Simulation summary

Within HSE06, S substituting for As in In3AlAsSb3 (P3m1) (1 in 4) is found to have a DOS near EF (about ±0.4 eV) of 0.087 states/eV per atom.